CdGe2O2Br2 in C2/m; rVV10; average electron effective mass: 0.47 m_0